Computed values

r²SCAN molecular dynamics gives one impact of a neutral 50 eV Ar atom on bare TiN(100) surface (θ = 0°, aim point 0.1 Å from the topmost Ti, impact parameter 0.10 Å to an Ti at depth 0.2 Å and 0.10 Å to an N at depth 2.2 Å, T = 0 K, depth positive below the host's top atom, negative above) (remark: one trajectory, not a mean) a kinetic energy of the projectile (at 30.2 fs) of 1.97 eV, a kinetic energy of the projectile (at 46.9 fs) of 3.61 eV, a kinetic energy of the projectile (at 61.9 fs) of 3.97 eV, a kinetic energy of the projectile (at 75.8 fs) of 4.08 eV, a kinetic energy of the projectile (at 90.8 fs) of 4.07 eV and a kinetic energy of the projectile (at 106.1 fs) of 4.05 eV.
r²SCAN molecular dynamics predicts that one impact of a neutral 50 eV Ar atom on reconstructed a-SiO2 surface with F (0° (normal) incidence, 0.81 Å from F at the surface top and 1.47 Å from Si 1.3 Å below the top, 0 K, depth below the topmost host atom, negative for positions above it) (remark: the total energy wasn't well conserved; one trajectory, not a mean; a learned potential made the glass) has a kinetic energy of the projectile (at 24.6 fs) of 24.58 eV, a kinetic energy of the projectile (at 31.2 fs) of 24.63 eV, a kinetic energy of the projectile (at 67.4 fs) of 17.23 eV, a kinetic energy of the projectile (at 187.8 fs) of 2.93 eV, a kinetic energy of the projectile (at 421.1 fs) of 0.06 eV and a kinetic energy of the projectile (at 670.5 fs) of 0.17 eV.
r²SCAN molecular dynamics gives one impact of a neutral 50 eV Ar atom on F-terminated Si(100)-(2×1) (one F per dimer atom) (0° incidence (along the normal), aimed 0.1 Å from the top Si atom, passing an F 1.5 Å above the top at 0.59 Å and an Si at the top at 0.10 Å, slab temperature 0 K, depths from the uppermost host atom, positive into the slab) (remark: one trajectory, not a mean) a kinetic energy of the projectile (at 25.8 fs) of 15.13 eV, a kinetic energy of the projectile (at 34.4 fs) of 8.53 eV, a kinetic energy of the projectile (at 73.3 fs) of 0.84 eV, a kinetic energy of the projectile (at 114.2 fs) of 0.32 eV, a kinetic energy of the projectile (at 149.9 fs) of 0.94 eV and a kinetic energy of the projectile (at 203.9 fs) of 1.13 eV.
r²SCAN molecular dynamics gives one impact of a neutral 15 eV Ar atom on bare amorphous InGaZnO4 (incident along the normal, aimed at a point 0.1 Å from the middle of the widest gap between the top atoms, on a line that passes 1.13 Å from O 1.8 Å below the top and 1.83 Å from Zn 2.4 Å below the top, slab at 0 K, depths below the host's highest atom, negative above it) (remark: the total energy wasn't well conserved; one trajectory, not a mean; a learned potential made the glass) a kinetic energy of the projectile (at 58 fs) of 5.56 eV, a kinetic energy of the projectile (at 87.4 fs) of 1.92 eV, a kinetic energy of the projectile (at 165.4 fs) of 1.76 eV, a kinetic energy of the projectile (at 228.4 fs) of 1.78 eV and a kinetic energy of the projectile (at 270.4 fs) of 1.74 eV.
r²SCAN molecular dynamics predicts that one impact of a neutral 50 eV Ar atom on β-Si3N4 (0001) face with 6.0 F/nm² plus 6.0 NH/nm² (0° incidence (along the normal), aimed 0.1 Å from the top Si atom, passing an F 1.1 Å above the top at 0.93 Å and an Si 0.1 Å below the top at 0.10 Å, slab temperature 0 K, depths from the uppermost host atom, positive into the slab) (remark: one trajectory, not a mean) has a kinetic energy of the projectile (at 0.8 fs) of 50.01 eV, a kinetic energy of the projectile (at 5 fs) of 49.87 eV, a kinetic energy of the projectile (at 9.2 fs) of 48.28 eV, a kinetic energy of the projectile (at 13.6 fs) of 39.57 eV, a kinetic energy of the projectile (at 18.7 fs) of 26.55 eV and a kinetic energy of the projectile (at 25 fs) of 11.52 eV.
r²SCAN molecular dynamics gives one impact of a neutral 25 eV Ar atom on hydroxylated alpha-Al2O3(0001) (15.3 bridging OH/nm²) (normally incident, aim offset 0.1 Å from the highest Al atom, line passing H (0.8 Å above the top) at 1.63 Å and H (0.8 Å above the top) at 1.67 Å, slab 0 K, at peak projectile force) (remark: the total energy wasn't well conserved; one trajectory, not a mean) a kinetic energy of the projectile of 3.29 eV.